| Crystal | Space group | Case | Functional | Remark | Result |
|---|---|---|---|---|---|
| nickel germanide (NiGe) | F-43m | - | SCAN | doubtful: it includes the strain energy of another functional's geometry | ΔE relative to P213 448.9 meV/atom |
| NbSbO<sub>5</sub> | P4/nmm | - | DFT (PBEsol) | - | elastic stiffness c33 142.8 GPa; elastic stiffness c44 37.89 GPa; VRH Poisson's ratio 0.331; isotropic aggregate V<sub>P</sub> 5.629 km/s; transverse sound velocity v<sub>t</sub> of the polycrystalline aggregate 2.828 km/s; elastic Debye temperature θ<sub>D</sub> 390.9 K |
| BeZnHg3Te5 | Pm | -2% biaxial strain in the (001) plane | DFT (PBEsol) | - | strain energy per atom 6.164 meV/atom; average in-plane stress (σ<sub>xx</sub> + σ<sub>yy</sub>)/2 (tensile > 0) -1.594 GPa |
| ordered K<sub>0.5</sub>Li<sub>1.5</sub>S | R-3m | - | DFT-LDA | - | calculated energy gap 3.15 eV |
| Mn<sub>2</sub>MoN | R3m | biaxially strained by +1% in the (11-20) plane | DFT (PBEsol) | - | unit-cell parameter c 20.75 angstrom; mass per unit volume 8.678 g/cc; average nearest-neighbour interatomic distance 2.120 angstrom; minimum first-shell distance around N 1.939 angstrom; longest center-to-vertex distance in the N coordination polyhedron 1.987 angstrom; out-of-plane strain ε<sub>⊥</sub> for the (11-20) orientation -0.865 % |
| Hf2PtNiSi2 | R3m | on the lattice of Ti2PtNiSi2 | HSE06 hybrid DFT | - | calculated energy gap 1.29 eV |
| Ru<sub>3</sub>CoAgAl<sub>4</sub> | Fmm2 | - | r2SCAN meta-GGA | - | average volume per atom 13.9 Å³ per atom |
| V6MnCo | Cmmm | P4/mmm order | r2SCAN meta-GGA | - | DOS within ~0.4 eV of E<sub>F</sub> 0.841 states/eV per atom |